Computed values

BeIn$_2$Se$_4$ in I-42m, at 600 K
functional: r2SCAN+rVV10
lattice contribution to the thermal conductivity parallel to a: 3.0 W m-1 K-1
lattice thermal conductivity κ$_l$ in the b direction: 3.0 W m-1 K-1
κ$_{lat}$ (c axis): 3.5 W m-1 K-1

Na$_2$SrV$_4$O$_{12}$ in P4/nbm
functional: r2SCAN
slope of ω(P) for the highest-energy phonon: 5.1 cm-1/GPa
Grüneisen constant of the highest-frequency vibration: 0.23
lowest mode gamma of vibrations at 50 cm-1 or higher: -0.13
B: 44 GPa